First-principles data

Crystal  System  Theory  Remark  log10(k_des/s⁻¹) of the gaseous product at 250 °C
Cl-terminated monoclinic HfO₂(1̄11) (2.3 terminal and 6.9 bridging Cl nm⁻²)  reaction Cl* + MoF6 → F* + MoF5Cl, 1.31 nm² cell, gas at 10 Pa  transition-state theory on optB88-vdW//r2SCAN+rVV10  not checked against measurements; includes the strain of a crowded layer  13.0